First-principles data

| Formula | Symmetry | System | Functional | Remark | Energy of formation [eV] | experiment |
|---|---|---|---|---|---|---|
| Pb2SSe | #129 | neutral V_S center, 32-atom cell, from the pure elements | PET-OMAD-S (machine-learned potential) | doubtful: it includes the strain energy of another functional's geometry | 2.28 | - |
| TaSi2C3 | #156 | neutral V_Ta center (site 1 of 2), 48-atom cell, from the pure elements | r2SCAN | - | 3.77 | - |
| InTe | #194 | neutral O_i center, 32-atom cell, Te-rich | PBE+D3(BJ) | doubtful | -0.77 | - |
| InAl2As3 | #156 | neutral H_i center, 54-atom cell, from the pure elements | LAK | doubtful: it includes the strain energy of another functional's geometry | 1.75 | - |
| Fe7Co | Im-3m | neutral Fe-on-Co antisite, 32-atom cell, Fe-rich | optB86b-vdW | doubtful: it includes the strain energy of another functional's geometry | 0.14 | - |
| Mg3NF3 | #221 | neutral V_N center, 28-atom cell, from the pure elements | SevenNet-l3i5 (machine-learned potential) | - | 5.02 | - |
| MgGeN2 | #156 | neutral O_i center, under +2% of biaxial strain in the (0001) plane (on the ordered crystal's own axes), 36-atom cell, from the pure elements | PBEsol | - | -0.48 | - |
| In4BAs2Sb3 | #8 | neutral V_In center (next to 1 As and 3 Sb), 30-atom cell, from the pure elements | r2SCAN | doubtful: it includes the strain energy of another functional's geometry | 1.41 | - |
| MgZnO2 | #156 | neutral V_Mg center (site 1 of 3), 48-atom cell, from the pure elements | r2SCAN | - | 8.27 | - |
| alpha-GeTe | - | neutral V_Ge center, 32-atom cell, Te-rich | r2SCAN | doubtful: it includes the strain energy of another functional's geometry | 0.62 | - |
| GeSi3O8 | Cmmm | neutral Si vacancy (site 1 of 2), 24-atom cell, from the pure elements | SevenNet-l3i5 (machine-learned potential) | - | 14.35 | - |
| LiSrTiH6 | #216 | neutral V_Ti center, 36-atom cell, from the pure elements | PBE | doubtful: it includes the strain energy of another functional's geometry | 4.19 | - |
| PbSi4Ge5 | #8 | neutral V_Ge center (site 4 of 5), 30-atom cell, from the pure elements | LAK | doubtful: it includes the strain energy of another functional's geometry | 2.85 | - |
| In2AlGaP3As | #38 | neutral Al_In center, 32-atom cell, from the pure elements | r2SCAN | - | -0.68 | - |
| MoP | #156 | neutral V_Mo center, 36-atom cell, P-rich | PET-MAD-S 1.6 (machine-learned potential) | - | 0.36 | - |
| ZrTiCSe | #160 | neutral Zr_i center, 28-atom cell, from the pure elements | PBEsol | - | 6.17 | - |
| IrSb3 | #204 | neutral Ir_Sb center, 32-atom cell, Sb-rich | r2SCAN | - | 4.45 | - |
| Ta3NbC4 | #65 | neutral V_Ta center (site 1 of 2), 32-atom cell, from the pure elements | PET-OMat-S (machine-learned potential) | - | 3.73 | - |
| Cd2Zn4S3Te3 | #8 | neutral V_Cd center (next to 2 S and 2 Te), 36-atom cell, from the pure elements | PBE | - | 1.79 | - |
| Nb8As3P5 | #8 | neutral P_Nb center (site 7 of 8), 32-atom cell, from the pure elements | r2SCAN | - | 4.58 | - |
| InGaBP3 | #156 | neutral V_Ga center, 24-atom cell, from the pure elements | MACE-MPA-0 (machine-learned potential) | - | 2.22 | - |
| Al2PAs | #160 | neutral Al_P center (site 2 of 2), 32-atom cell, from the pure elements | PBE | - | 3.96 | - |
| TiTaNbC3 | #156 | neutral V_Ta center, 24-atom cell, from the pure elements | PET-OMat-S (machine-learned potential) | - | 5.21 | - |
| IrPtNiAl3 | #99 | neutral Ni_Al center (next to 5 Al, 4 Ni and 4 Pt), 24-atom cell, from the pure elements | PBEsol | doubtful | 1.04 | - |
| Hf3Zr2N5 | C2/m | neutral N vacancy (site 1 of 3), 30-atom cell, from the pure elements | rev-vdW-DF2 | doubtful: it includes the strain energy of another functional's geometry | 3.69 | - |
| Hf3ZrO8 | #38 | neutral V_O center (site 6 of 6), 24-atom cell, from the pure elements | PBE | - | 6.14 | - |
| MgAg | P3m1 | neutral Mg vacancy (site 6 of 6), 48-atom cell, Mg-rich | PBEsol | doubtful | 0.99 | - |
| Mo4GaSe4S4 | #8 | neutral V_Mo center (next to 3 Mo, 3 S and 3 Se), 26-atom cell, from the pure elements | PBEsol | - | 2.61 | - |
| Ni | Fm-3m | neutral Ni vacancy, 27-atom cell, from the pure elements | SevenNet-0 (machine-learned potential) | - | 1.36 | Ni (Fm-3m): vacancy formation energy 1.6 eV (monovacancy formation enthalpy, quenching) |
| Ge2STe | #8 | neutral V_Te center, under -2% of biaxial strain in the (100) plane ({0001} on the underlying hexagonal axes), 36-atom cell, from the pure elements | MACE-MPA-0 (machine-learned potential) | doubtful: it relaxed to a cell whose proportions differ from the given one's by over 8% | 1.33 | - |
| Ga2CS | R3m | neutral Ga vacancy (3-fold site), 28-atom cell, from the pure elements | LDA | doubtful | 5.42 | - |
| L11 NiCu | - | neutral B_i center, 32-atom cell, Cu-rich | PET-OMat-S (machine-learned potential) | - | 0.52 | - |